Computed values

amorphous HfF4, reaction Hf(py)* + pyridine(g) → Hf(py)2* (py = pyridine) at a top Hf atom (originally bonded to 6 F), 1.39 nm² cell | ωB97M-V//r2SCAN+rVV10 (remark: not checked against measurements; a state may be metastable; one site of one small amorphous model) | reaction energy of the ligand's uptake: -1.05 eV
molybdenum (Mo) [Im-3m], [010] step on the (100) surface, unreconstructed, monatomic step, from vicinal (901), terrace width 14.1 Å | LDA on rescaled PBEsol geometries (remark: the same calculation in r2SCAN+rVV10 missed its lab check; not converged with the slab's thickness or the k-mesh) | step formation energy per period: 27 meV | step formation energy per length: 8.6 meV/Å
bismuth diffusion along the Σ5 (310)[001] symmetric tilt grain boundary in fcc copper | DFT (PBEsol) (remark: the same calculation in r2SCAN missed its lab check) | energy of the substitutional Bi above the most stable state of Bi there: 0.09 eV | energy of the pair of substitutional Bi and a vacancy on Cu sites above the most stable state of Bi there: 0.00 eV
a-InGaZnO4 (cooling rate 270 K/ps), Ga atom (bonded to 4 O; 3.86 Å from the defect) at interstitial H (charge -1; as H on metal; nearest metals Ga at 1.6 Å, Zn at 3.0 Å, In at 3.0 Å, Zn at 3.1 Å and Ga at 3.2 Å) | r2SCAN meta-GGA (remark: such values missed their lab check; a learned potential made the glass; usually not the lowest form at this charge; includes a lasting rearrangement of the glass; the sign means little, as η is near 1) | quadrupole coupling C_Q of ⁷¹Ga: -18.4 MHz | field-gradient asymmetry η: 0.97